First-principles data

- gaseous InBr3(SMe2), name: tribromo(dimethyl sulfide)indium: ωB97M-V//ωB97X-D3(BJ) indium 5s content of the orbital containing the added electron in the relaxed negative ion 42 %, bromine 4p content of the orbital containing the added electron in the relaxed negative ion 40 %, indium 5p content of the orbital containing the added electron in the relaxed negative ion 12 %, fraction of the relaxed anion's excess-electron orbital outside the occupied free-atom shells 4 %, r_rms of the extra electron's orbital in the relaxed anion 2.5 Å
- O2 on fluorinated alpha-Al2O3(0001) with 15.3 bridge-bonded F per nm², associative (non-dissociative) adsorption at 0.73 nm⁻²: ωB97M-V//r2SCAN+rVV10 (remark: not checked against measurements) E_ad (negative values indicate attraction to the surface) -0.10 eV
- magnesium and vanadium co-doped zinc blende AlN, 4.17 at.% Mg and 2.08 at.% V on the cation sublattice, 0 GPa, Al45Mg2VN48 quasirandom supercell, single configuration: HSE06 on r2SCAN+rVV10 geometries (remark: this method missed its lab check) calculated energy band gap (counting any defect levels) 2.14 eV
- pseudomorphic copper on iron (110), 3 monolayers: r2SCAN+rVV10 work function Φ 4.78 eV, shortest bond from the contact layer to a substrate Fe atom 2.49 Å, average Bader charge of the first-layer atoms -0.10 e, absolute value of the Hirshfeld-projected spin moment per atom, top layer 0.01 μ_B, d-band center of the topmost atomic layer (E_F = 0) -2.54 eV
- the gas-phase dissociation n-C3F7OCH3 → C2F5 + CH3OCF2, parent molecule: heptafluoropropyl methyl ether: ωB97M-V//ωB97X-D3(BJ) (remark: not checked against measurements) BDE(0 K) 3.98 eV
- TiSi2 (Fddd), Li migration by the vacancy mechanism, on Si's site, paired with a vacancy of Si, axes a < b < c: PBEsol on r2SCAN geometries (remark: not checked against measurements) solute–vacancy binding energy (positive = attractive) 0.48 eV
- free pair of neutral fluorine and lutetium atoms, lowest state found, E(AB) − E(A) − E(B): scalar-relativistic MP2 (remark: not checked against measurements) E_int at R = 0.2 Å 10041.2 eV, E_int at R = 0.25 Å 6131.8 eV, E_int at R = 0.3 Å 3971.2 eV, E_int at R = 0.35 Å 2640.0 eV, E_int at R = 0.4 Å 1807.5 eV, E_int at R = 0.45 Å 1276.5 eV
- (-111) facet of monoclinic HfO2 bearing 2.3 terminal and 2.3 bridging hydroxyl (OH) groups per square nanometer, reaction Hf(NMe2)4 → Hf(NMe2)3* + NMe2* (with further changes of bonds; Hf(NMe2)4 = tetrakis(dimethylamido)hafnium), A = 1.31 nm², P = 10 Pa: transition-state theory on HSE06-D3(BJ)//r2SCAN+rVV10 (remark: r2SCAN+rVV10 missed its lab check on sticking probabilities; other bonds change too; with estimated vibrations) log10 of the net turnover frequency in s⁻¹ at 150 °C, neglecting competing reactions 3.3, log10 of the net turnover frequency in s⁻¹ at 250 °C, neglecting competing reactions 4.1, log10 of the net turnover frequency in s⁻¹ at 350 °C, neglecting competing reactions 4.0, log10 of the net turnover frequency in s⁻¹ at 450 °C, neglecting competing reactions 4.0
- C2H4/Mo(111): optB88-vdW//rev-vdW-DF2 (remark: the same calculation in rev-vdW-DF2 missed its lab check) adsorption energy, with more negative values meaning stronger binding -1.48 eV, formation energy relative to CH4(g) and H2(g) 0.83 eV
- gaseous HfEt2: ωB97M-V//PBE0-D3(BJ) ground-spin-state multiplicity 1
- free pair of neutral beryllium and chromium atoms, lowest-energy state found, zero impact parameter, as a function of c.m. collision energy: scalar-relativistic LDA (remark: not checked against measurements) distance of closest approach at 1 eV 1.641 Å, distance of closest approach at 3 eV 1.441 Å, distance of closest approach at 10 eV 1.121 Å, distance of closest approach at 30 eV 0.883 Å, distance of closest approach at 100 eV 0.662 Å, distance of closest approach at 300 eV 0.4596 Å
- the reaction HF* → F* + H* on Al/Co-terminated CoAl(110): harmonic transition-state theory on r2SCAN+rVV10//rev-vdW-DF2 (remark: the same calculation in rev-vdW-DF2 missed its lab check on barriers; the slab's lower magnetic state isn't used) base-10 logarithm of the forward reaction rate constant in s⁻¹ at 200 °C 11.5, base-10 logarithm of the forward reaction rate constant in s⁻¹ at 300 °C 11.5, base-10 logarithm of the forward reaction rate constant in s⁻¹ at 400 °C 11.5, log10 k_b (s⁻¹ per site, unit coverages) at 300 °C -1.9, log10 of the reactive sticking coefficient at 300 °C -0.4